DFT results

| Compound | Space group | System | Method | Remark | Largest paramagnetic-state d-shell local moment at long times [μ_B] | Maximum equal-time d-shell moment [μ_B] |
|---|---|---|---|---|---|---|
| tetragonal Pb2FeTaO6 (lead ferrotantalate) | No. 87 | (1 0 0) slab, 8.4 Å film | PBEsol+DMFT | not the ground state | 4.715 | 4.742 |